Task: estimate the HISS result for an O vacancy in amorphous In-Ga-Zn oxide (In:Ga:Zn = 2:1:1) (171-atom sample no. 2, Fermi level at the conduction band minimum, against ½O2) (remark: a learned potential made the glass; not checked against measurements).
Answer: formation energy at the most stable site (charge +2) 2.55 eV

Q: What does DFT-r2SCAN give for O vacancy in low-density a-InGaZnO4 (density 4.75 g/cm³) (number of atoms: 168, sample index: 8, Fermi level: CBM, reference: ½O2) (remark: a learned potential made the glass; not checked against measurements; corrected for the glass's own relaxation)?
A: The formation energy at the most stable site (charge +2) is 2.64 eV.